Calculated properties

Crystal; Symmetry; System; Method; Remark; Isotropic ⁷³Ge hyperfine constant [MHz]; ⁷³Ge dipolar hyperfine constant T (A∥ = a_iso + 2T) [MHz]
diamond-cubic Ge; Fd-3m; In on Ge's site next to a vacancy of Ge, at the measured lattice, charge 0, spin 1/2, about C2h symmetry, nucleus: Ge with 4 Ge at 2.45 to 2.48 Å, 4.16 Å from the atom with the most spin, mean of 2 alike; PBEsol on HSE06 geometries; "probably depends on the cell's size; sensitive to the k-mesh; rough, as it's sensitive to the k-mesh; the isotropic part lacks core polarization"; -7.52; -0.47